r²SCAN+rVV10//rev-vdW-DF2 gives HF* on Si-terminated ZrSi₂(021) (c < a < b) (remark: the same calculation in rev-vdW-DF2 missed its lab check) a binding energy to the surface (negative if bound) of -0.50 eV. RPBE//rev-vdW-DF2 gives an atomic Br adsorbate on the Si termination of Mo₃Si(110) after preadsorption of O to an areal density of 11.8 atoms/nm² (1.35 nm² cell) (remark: the same calculation in rev-vdW-DF2 missed its lab check on clean surfaces; the surface itself rearranges; the layer has a lower arrangement that the search missed) a binding energy to the surface (negative if bound) of -2.27 eV. optB88-vdW//rev-vdW-DF2 gives Ru(cymene)(chd) adsorbed on Ru(10-15) precovered with 0.6 cymene per nm² (1.69 nm² cell, chd: 1,3-cyclohexadiene, cymene: p-cymene) (remark: the same calculation in rev-vdW-DF2 missed its lab check on clean surfaces; an adsorbate's ring lies on the surface, and has nearly left its metal; it may split as it lands; the search may have missed a lower arrangement of the layer) a binding energy to the surface (negative if bound) of -5.05 eV and a change in adsorption energy relative to the clean surface (positive = weaker binding) of 0.46 eV. r²SCAN+rVV10//rev-vdW-DF2 gives TiCpCl3 adsorbed on Si/Ti-terminated Ti5Si3(0001) (remark: the same calculation in rev-vdW-DF2 missed its lab check; run without spin, with rev-vdW-DF2's change with spin added; the program warned about an electronic state) a binding energy to the surface (negative if bound) of -2.69 eV and a formation energy w.r.t. Ti(s) + CH₄(g) + HCl(g) + H₂(g) of -1.12 eV. r²SCAN+rVV10//rev-vdW-DF2 predicts that I-precovered (5.9 atoms/nm²), Si-terminated C54-TiSi₂(111) with adsorbed Si₂H₆ (1.36 nm² cell) (remark: the same calculation in rev-vdW-DF2 missed its lab check on clean surfaces; the layer has a lower arrangement that the search missed) has a binding energy to the surface (negative if bound) of -0.33 eV. RPBE//rev-vdW-DF2 gives CH₃CH₂I* on PF₃-precovered Rh(111), 3.0 PF₃ nm⁻² (1.01 nm² cell) (remark: the same calculation in rev-vdW-DF2 missed its lab check on clean surfaces) a binding energy to the surface (negative if bound) of -0.17 eV and a change in adsorption energy relative to the clean surface (positive = weaker binding) of 0.15 eV. rev-vdW-DF2//r²SCAN+rVV10 gives RuCp2 adsorbed on α-quartz SiO2(10-10) with 7.6 vicinal silanols per nm² (coverage 0.76 per nm², intact) (remark: the same calculation in r2SCAN+rVV10 missed its lab check) a ΔE_ads (negative means binding) of -0.51 eV. ωB97M-V//r²SCAN+rVV10 predicts that clean alpha-phase Al₂O₃(11̄02) substrate after SiH₂Cl₂ adsorption (coverage 0.82 per nm², intact) (remark: not checked against measurements) has a ΔE_ads (negative means binding) of -2.30 eV. rev-vdW-DF2 predicts that Al(N(CH₃)₂)2(N,N'-dimethylacetamidinate) adsorbed on RuAl(110) with mixed Al–Ru termination (Me-amd: N,N'-dimethylacetamidinate) (remark: this method missed its lab check) has a binding energy to the surface (negative if bound) of -2.69 eV and a formation energy w.r.t. Al(s) + CH₄(g) + NH₃(g) + H₂(g) of 4.02 eV. rev-vdW-DF2//r²SCAN+rVV10 predicts that SiH2(NEt2)2 adsorbed on bare InP(110) (coverage 0.51 per nm², intact) (remark: the same calculation in r2SCAN+rVV10 missed its lab check) has a ΔE_ads (negative means binding) of -1.02 eV. RPBE-D3//r²SCAN+rVV10 gives SiHCl3 adsorbed on Si0.5Ge0.5(100), with OH on each dimer's Si and H on its Ge, on alternate sides of the row (coverage 0.82 per nm², intact) (remark: not checked against measurements; one random arrangement of the alloy; at best metastable, as a reacted form is lower in r2SCAN+rVV10) a ΔE_ads (negative means binding) of -0.42 eV. r²SCAN+rVV10//rev-vdW-DF2 gives CH3 adsorbed on Al-terminated Al3Ta(110) precovered with 3.6 N(CH3)2 per nm² (1.4 nm² cell) (remark: the same calculation in rev-vdW-DF2 missed its lab check on clean surfaces) a binding energy to the surface (negative if bound) of -1.84 eV and a change in adsorption energy relative to the clean surface (positive = weaker binding) of 0.10 eV.